DFT results

Task: estimate the r2SCAN+rVV10 result for the reaction SiH4 → SiH3* + H* on dried amorphous SiO2, with strained, exposed Si and 1.4 free OH per nm² (1.45 nm² cell) (remark: one patch of a glass that a learned potential made; the slab has a lower form).
Answer: transition-state Bader charge of the reacting O atom -1.68 e and transition-state Bader charge of the reacting H atom -0.75 e

Q: What does r2SCAN+rVV10 give for the reaction O-H* + HfCp(NMe2)3 → O-Hf(C5H5)(NMe2)2* + HNMe2 (HfCp(NMe2)3 = (cyclopentadienyl)tris(dimethylamido)hafnium) at a full inhibitor layer of 3-hexyne (bound by hexyne + H* → C6H11*; 2.5 per nm²), less one molecule per cell, on amorphous HfO2 with 6.7 OH/nm² (slab cell with a surface area of 1.19 nm²) (remark: one patch of a glass that a learned potential made)?
A: The transition-state Bader charge of the reacting O atom is -1.33 e, the transition-state Bader charge of the reacting H atom is 0.57 e, the transition-state Bader charge of the reacting Hf atom is 2.34 e and the transition-state Bader charge of the reacting N atom is -1.23 e.

Task: estimate the r2SCAN+rVV10 result for the reaction O-H* + MoO2Br2 → O-MoO2Br* + HBr at a full inhibitor layer of bis(dimethylamino)dimethylsilane (bound by SiMe2(NMe2)2 + H* → SiC4H12N* + C2H7N; 1.8 per nm²) on amorphous Al2O3 with 7.2 OH/nm² (slab cell with a surface area of 1.11 nm²) (remark: an unconfirmed saddle; one patch of a glass that a learned potential made; the slab has a lower form).
Answer: transition-state Bader charge of the reacting O atom -1.30 e, transition-state Bader charge of the reacting H atom 0.20 e, transition-state Bader charge of the reacting Mo atom 2.55 e and transition-state Bader charge of the reacting Br atom -0.19 e